First-principles data

formula  system  method  remark  result
the aqueous cleavage of the Ge-Ge bond of GeH(SiH3)2-GeH3 (a cluster model of SiGe) by F⁻  3 further explicit waters, etchant at 1 mol/L, direct path with no adduct  PBE0-D3(BJ)/SMD//B3LYP-D4  this method missed its lab check; the change with temperature is unreliable; ωB97M-V's barriers for Ge and SiGe are far above those from measured etch rates  log10 of the reaction rate per bond in 1/s from the Eyring equation at 80 °C with 1 M etchant -13.7
aqueous cleavage of the In-O bond of In(OH)2(H2O)-OSn(OH)3 (a cluster model of an oxide of In, Ga, Zn or Sn, such as IGZO or ITO) by HF with H3O⁺  3 further explicit waters, etchant at 1 mol/L, its parts already together, a path on which the metal first binds the new group  LC-ωPBE-D3(BJ)/SMD//B3LYP-D4  this method missed its lab check; the change with temperature is unreliable; the metal has fewer neighbors than in many solids, so may react far more easily than its film; the metal may hold too few waters; ωB97M-V's barriers on metals are below measured ones; forms with a further bridge, which can be much lower, were left out  common logarithm of the transition-state theory (TST) rate per bond per second with 1 molar pre-associated etchant at 80 °C 5.3
the aqueous oxidation of the Ga-As bond of Ga(OH)2(H2O)-AsH2 (a cluster model of GaAs) by Br2  3 further explicit waters, etchant at 1 mol/L, multistep oxidation  LC-ωPBE-D3(BJ)/SMD//B3LYP-D4  this method missed its lab check; the change with temperature is unreliable; rough, as its top isn't a saddle; the metal has fewer neighbors than in many solids, so may react far more easily than its film; the metal may hold too few waters; ωB97M-V's barriers on metals are below measured ones  log10 of the reaction rate per bond in 1/s from the Eyring equation at 80 °C with 1 M etchant 9.4
reaction of H3O⁺(aq) with the V2O5 model cluster VO(OH)2-OVO(OH)2 that hydrolyzes the V–O bond  3 further explicit waters, etchant at 1 mol/L, hydrolysis  PBE0-D3(BJ)/SMD//B3LYP-D4  this method missed its lab check; the change with temperature is unreliable; probably too high, as the hydronium must stay beside the bond; the metal has fewer neighbors than in many solids, so may react far more easily than its film; the metal may hold too few waters; ωB97M-V's barriers on metals are below measured ones; forms with a further bridge, which can be much lower, were left out  log10 of the reaction rate per bond in 1/s from the Eyring equation at 80 °C with 1 M etchant 0.4; log10 of the reaction rate per bond in 1/s from the Eyring equation at 160 °C with 1 M etchant 0.7
aqueous oxidation of the Si-H bond of Si(OSiH3)3-H (a cluster model of silicon's native oxide) by H2O2 with HF  3 further explicit waters, etchant at 1 mol/L, its parts already together, multistep oxidation  PBE0-D3(BJ)/SMD//B3LYP-D4  this method missed its lab check; the change with temperature is unreliable  common logarithm of the transition-state theory (TST) rate per bond per second with 1 molar pre-associated etchant at 80 °C -4.1
the aqueous cleavage of the Si-H bond of Si(OH)3-H by water  3 further explicit waters, in pure water, associative path  DLPNO-CCSD(T)/CBS//B3LYP-D4 plus ωB97M-V/SMD solvation  this method missed its lab check; the change with temperature is unreliable  log10(k_Eyring/s⁻¹) per bond at 80 °C in pure water -5.4; log10(k_Eyring/s⁻¹) per bond at 160 °C in pure water -3.6
the aqueous cleavage of the Si-O bond of Si(OH)F2-OSiH3 (a cluster model of SiO2) by H3PO4  3 further explicit waters, etchant at 1 mol/L, associative path  LC-ωPBE-D3(BJ)/SMD//B3LYP-D4  this method missed its lab check; the change with temperature is unreliable  log10 of the reaction rate per bond in 1/s from the Eyring equation at 80 °C with 1 M etchant 3.7; log10 of the reaction rate per bond in 1/s from the Eyring equation at 160 °C with 1 M etchant 3.5
acidic hydrolysis of Si(OCH3)2(CH2CH2CH3)-OCH3 at the Si-O bond by H3O⁺ in aqueous solution  3 further explicit waters, etchant at 1 mol/L, associative path  LC-ωPBE-D3(BJ)/SMD//B3LYP-D4  this method missed its lab check; the change with temperature is unreliable; probably too high, as the hydronium must stay beside the bond  log10 of the reaction rate per bond in 1/s from the Eyring equation at 80 °C with 1 M etchant -1.9; log10 of the reaction rate per bond in 1/s from the Eyring equation at 160 °C with 1 M etchant -0.9
Sc-N bond-breaking step in wet etching of ScN (modeled by the Sc(OH)2(H2O)-NHSc(OH)2(H2O) cluster) by liquid water  3 further explicit waters, in pure water, hydrolysis  ωB97M-V/C-PCM//B3LYP-D4  this method missed its lab check; the change with temperature is unreliable; the metal has fewer neighbors than in many solids, so may react far more easily than its film; the metal may hold too few waters; ωB97M-V's barriers on metals are below measured ones; forms with a further bridge, which can be much lower, were left out  log10(k_Eyring/s⁻¹) per bond at 80 °C in pure water 3.8; log10(k_Eyring/s⁻¹) per bond at 160 °C in pure water 5.1
H2O2-induced Hf–N bond breaking without O–O dissociation at an oxidized hafnium nitride surface in water (cluster model: Hf(OH)3-NHHf(OH)3)  3 further explicit waters, etchant at 1 mol/L, a path on which the metal first binds the new group  r²SCAN-D4/SMD//B3LYP-D4  this method missed its lab check; the change with temperature is unreliable; the metal has fewer neighbors than in many solids, so may react far more easily than its film; the metal may hold too few waters; ωB97M-V's barriers on metals are below measured ones; forms with a further bridge, which can be much lower, were left out  log10 of the reaction rate per bond in 1/s from the Eyring equation at 80 °C with 1 M etchant 3.8
H3O⁺-assisted cleavage of the Zr–N bond in Zr(OH)3-NH2 (a model cluster for the oxidized zirconium nitride surface) by HF in water  3 further explicit waters, etchant at 1 mol/L, its parts already together, a path on which the metal first binds the new group  r²SCAN-D4/SMD//B3LYP-D4  this method missed its lab check; the change with temperature is unreliable; the metal has fewer neighbors than in many solids, so may react far more easily than its film; the metal may hold too few waters; ωB97M-V's barriers on metals are below measured ones  common logarithm of the transition-state theory (TST) rate per bond per second with 1 molar pre-associated etchant at 80 °C 6.1
aqueous cleavage of the Ti-N bond of Ti(NH2)3-NHTi(NH2)3 (a cluster model of a nitrogen-rich nitride of Ti) by HCl  3 further explicit waters, etchant at 1 mol/L, its parts already together, direct path with no adduct  ωB97M-V/C-PCM//B3LYP-D4  this method missed its lab check; the change with temperature is unreliable; the metal has fewer neighbors than in many solids, so may react far more easily than its film; the metal may hold too few waters; ωB97M-V's barriers on metals are below measured ones; forms with a further bridge, which can be much lower, were left out  common logarithm of the transition-state theory (TST) rate per bond per second with 1 molar pre-associated etchant at 80 °C 3.6
Ti-O bond-breaking step in wet etching of TiO2 (modeled by the Ti(OH)2F-OTi(OH)3 cluster) by liquid water  3 further explicit waters, in pure water, hydrolysis  ωB97M-V/C-PCM//B3LYP-D4  this method missed its lab check; the change with temperature is unreliable; the metal has fewer neighbors than in many solids, so may react far more easily than its film; the metal may hold too few waters; ωB97M-V's barriers on metals are below measured ones; forms with a further bridge, which can be much lower, were left out  log10(k_Eyring/s⁻¹) per bond at 80 °C in pure water 5.8; log10(k_Eyring/s⁻¹) per bond at 160 °C in pure water 5.3
aqueous reaction of the HF2⁻ ion with TaO(OH)2-NHTaO(OH)2 (a model cluster for the oxidised surface of tantalum nitride) that breaks the Ta–N bond  3 further explicit waters, etchant at 1 mol/L, a path on which the metal first binds the new group  r²SCAN-D4/SMD//B3LYP-D4  this method missed its lab check; the change with temperature is unreliable; the metal has fewer neighbors than in many solids, so may react far more easily than its film; the metal may hold too few waters; ωB97M-V's barriers on metals are below measured ones; forms with a further bridge, which can be much lower, were left out  log10 of the reaction rate per bond in 1/s from the Eyring equation at 80 °C with 1 M etchant 6.2
the aqueous cleavage of the Hf-O bond of Hf(OH)3-OTi(OH)3 (a cluster model of doped or mixed HfO2) by F⁻  3 further explicit waters, etchant at 1 mol/L, a path on which the metal first binds the new group  r²SCAN-D4/SMD//B3LYP-D4  this method missed its lab check; the change with temperature is unreliable; the metal has fewer neighbors than in many solids, so may react far more easily than its film; the metal may hold too few waters; ωB97M-V's barriers on metals are below measured ones; forms with a further bridge, which can be much lower, were left out  log10 of the reaction rate per bond in 1/s from the Eyring equation at 80 °C with 1 M etchant 4.5
the aqueous cleavage of the Nb-O bond of NbO(OH)2-ONbO(OH)2 (a cluster model of Nb2O5) by OH⁻  3 further explicit waters, etchant at 1 mol/L, hydrolysis  r²SCAN-D4/SMD//B3LYP-D4  this method missed its lab check; the change with temperature is unreliable; the metal has fewer neighbors than in many solids, so may react far more easily than its film; the metal may hold too few waters; ωB97M-V's barriers on metals are below measured ones; forms with a further bridge, which can be much lower, were left out  log10 of the reaction rate per bond in 1/s from the Eyring equation at 80 °C with 1 M etchant 5.1